Calculated properties

Task: estimate the HSE result for CdS (space group R3m) (+3% uniaxial strain along [1-100]).
Answer: calculated Eg 2.12 eV
In the lab, unstrained CdS (phase not stated) shows a band gap of 2.47 eV (hexagonal, 6mm symmetry).

Q: What does HSE give for HgAsSb (space group P3m1) (+2% (0001) biaxial strain)?
A: The calculated Eg is 0.00 eV.